Simulation summary

With r²SCAN, we obtain for θ-TaN (without spin polarization) a formation energy of -1.33 eV/atom. In experiments on TaN (phase not stated), the formation enthalpy is -58.2 kcal/mol, or -1.26 eV/atom (298 K).

Calculations on BaLa2MnO5 in I4/mcm with r2SCAN+U yield a formation energy of -3.19 eV/atom.

Calculations on La2IrAs2 in P63/mmc with r2SCAN+rVV10 yield a formation energy of -1.36 eV/atom.

Calculations on Ca2Hf3O8 in C2/m with HSE06 yield a formation energy of -3.46 eV/atom.

With HSE06, we obtain for CaLa2ZrO6 in P2_1/c a formation energy of -3.48 eV/atom.

Calculations on Al2SeS in R3m with HSE06 yield a formation energy of -0.91 eV/atom.

Calculations on Cu3MgCdIn3Si4S16 in P-4 with r²SCAN yield a formation energy of -0.78 eV/atom.

With r²SCAN, we obtain for LaNi2Ir3 in Amm2 a formation energy of -0.36 eV/atom.

With HSE06+D3, we obtain for CaSnS2 in R-3m a formation energy of -1.41 eV/atom.

Calculations on BaSrC3 in Cm with r2SCAN+rVV10 yield a formation energy of -0.15 eV/atom.

Calculations on TiNiSi-type TiPtGe with r²SCAN yield a formation energy of -0.84 eV/atom.

Calculations on Na2Nd2Cu(BO3)3 in Ima2 with r²SCAN yield a formation energy of -2.68 eV/atom.

With r²SCAN, we obtain for Zr5CN4 in P6_3/mmc a formation energy of -1.77 eV/atom.

With r2SCAN+rVV10, we obtain for BaAc7Sb5Te2Se in P4/mmm a formation energy of -1.69 eV/atom.

Calculations on Nb6Sb4HTe10 in Cm (no spin) with r2SCAN+rVV10 yield a formation energy of -0.41 eV/atom.

With r²SCAN, we obtain for Ni5Ir2Al5Si3 in R3m a formation energy of -0.64 eV/atom.

Calculations on Ba3TiO5 in P4/ncc with HSE06 yield a formation energy of -3.00 eV/atom.

With r²SCAN, we obtain for Nb4P2N3 in P-3m1 a formation energy of -0.96 eV/atom.

With r2SCAN+rVV10, we obtain for Mg3CdS4 in Pmn2_1 a formation energy of -1.44 eV/atom.

Calculations on CoPd2 in P6_3/mmc with r²SCAN yield a formation energy of 0.02 eV/atom.

With r2SCAN+rVV10, we obtain for ZnTeO4 in Pbcn a formation energy of -1.34 eV/atom.

With r2SCANh, we obtain for Ga15TiSn7IrO40 in P1 a formation energy of -1.95 eV/atom.

With r²SCAN, we obtain for Pt2InSe3 in P-3m1 a formation energy of -0.52 eV/atom.

With r²SCAN, we obtain for Zr6Pd16Al7 in Fm-3m a formation energy of -0.88 eV/atom.

Calculations on Mn3In2Cl8 in P6_3mc with r2SCAN+rVV10 yield a formation energy of -1.43 eV/atom.

Calculations on AlTiO3 in R32 with r²SCAN yield a formation energy of -3.16 eV/atom.

With r²SCAN, we obtain for Hf4Si3As5 in Pmm2 a formation energy of -0.78 eV/atom.

Calculations on La4AcNi2Pd2In in P2/m with r²SCAN yield a formation energy of -0.54 eV/atom.

Calculations on Nb2WMo2O14 in C2/c with r2SCAN+rVV10 yield a formation energy of -2.42 eV/atom.

Calculations on Hf2InB2 in P-6m2 with r²SCAN yield a formation energy of -0.78 eV/atom.

With r²SCAN, we obtain for KCu2TaS4 in Ama2 a formation energy of -1.01 eV/atom.

Calculations on LiAsTeO6 in P321 with r2SCAN+rVV10 yield a formation energy of -1.41 eV/atom.